| Crystal | System | Functional | Remark | sum of the two in-plane components of the infrared intensity per cell [km/mol] |
|---|---|---|---|---|
| α-cristobalite SiO2(101) with 4.9 single silanols per nm² | band of the O-H stretch of weakly hydrogen-bonded OH bonded to Si (the lower in wavenumber of 2 such; 2 modes per cell) at the reacting site before the step O-H* + SiPh(OMe)3 → O-SiPh(OMe)2* + MeOH, 1.6 nm² cell | DFT (PBEsol) | not checked against measurements; rough, from few k-points | 1100 |